Simulation summary

tetragonal lanthanum vanadate (No. 141) by an optimally tuned hybrid (PBE-based) → optimally tuned short-range exact-exchange fraction 22.3 %, WF spread Ω for the orbital used to tune the hybrid 1.08 Å²
Rb3ReN3 (rubidium rhenium nitride) (No. 14) by an optimally tuned hybrid (PBE-based) → optimally tuned short-range exact-exchange fraction 22.9 %, WF spread Ω for the orbital used to tune the hybrid 5.28 Å²
SrCu2O2 (I41/amd) by an optimally tuned hybrid (PBE-based) → optimally tuned short-range exact-exchange fraction 27.8 %, WF spread Ω for the orbital used to tune the hybrid 0.88 Å²
Ca2AgInTe4 (I-42m) by an optimally tuned hybrid (PBE-based) → optimally tuned short-range exact-exchange fraction 39.4 %, WF spread Ω for the orbital used to tune the hybrid 2.94 Å²
MgHg2CdS4 (I-42m) by an optimally tuned hybrid (PBE-based) → optimally tuned short-range exact-exchange fraction 29.0 %, WF spread Ω for the orbital used to tune the hybrid 2.49 Å²
Mg3Te2Se (No. 9) by an optimally tuned hybrid (PBE-based) → optimally tuned short-range exact-exchange fraction 44.3 %, WF spread Ω for the orbital used to tune the hybrid 2.79 Å²
Rb2CaH4 (rubidium calcium hydride) (No. 139) by an optimally tuned hybrid (PBE-based) → optimally tuned short-range exact-exchange fraction 45.1 %, WF spread Ω for the orbital used to tune the hybrid 1.82 Å²
Hg3BeS4 (I-42m) by an optimally tuned hybrid (PBE-based) → optimally tuned short-range exact-exchange fraction 24.9 %, WF spread Ω for the orbital used to tune the hybrid 2.37 Å²
Ag2HgGeTe2Se2 (C2) by an optimally tuned hybrid (PBE-based) → optimally tuned short-range exact-exchange fraction 27.6 %, WF spread Ω for the orbital used to tune the hybrid 3.51 Å²
Ba3MoO6 (barium molybdenum oxide) (No. 14) by an optimally tuned hybrid (PBE-based) → optimally tuned short-range exact-exchange fraction 19.6 %, WF spread Ω for the orbital used to tune the hybrid 1.55 Å²
Cd2Ga2O5 (cadmium gallium oxide) (No. 160) by an optimally tuned hybrid (PBE-based) → optimally tuned short-range exact-exchange fraction 26.4 %, WF spread Ω for the orbital used to tune the hybrid 0.97 Å²
TiSn7O16 (titanium tin oxide) (No. 71) by an optimally tuned hybrid (PBE-based) → optimally tuned short-range exact-exchange fraction 24.1 %, WF spread Ω for the orbital used to tune the hybrid 0.93 Å²